Crystal  Symmetry  System  Theory  Remark  Result
Sn$_{4}$C$_{3}$Ge  R3m, #160  (11$\bar{2}$0) slab, 7.5 Å thick  r2SCAN  -  calculated smallest direct gap 0.633 eV
Na6S5O  P31m  -  PBEsol  -  formation energy -0.90 eV per atom
Ni3Sn-type Ti$_{3}$In  -  (0001) slab, 9.5 Å thick  LDA  doubtful: it includes the strain energy of another functional's geometry  surface energy 1.96 J/m²
Zn2SiGeN4  Pc  -  MACE-MPA-0 (machine-learned potential)  -  bulk modulus 180 GPa
face-centered cubic gold  -  (001) slab, 12.2 Å thick  LDA  -  density of states within about 0.2 eV of the Fermi level 0.273 states/eV per atom
ordered SnSe$_{0.5}$Te$_{0.5}$  R$\bar{3}$m, #166  -  PBE  -  lattice constant a 4.400 Å; lattice constant c 21.62 Å
KNi$_{2}$Se$_{2}$  I4/mmm, #139  (100) slab, 5.8 Å thick  BLYP  -  density of states within about 0.2 eV of the Fermi level 1.465 states/eV per atom
Li$_{3}$In  Fm$\bar{3}$m, #225  (110) slab, 7.0 Å thick  PBEsol  -  work function 3.26 eV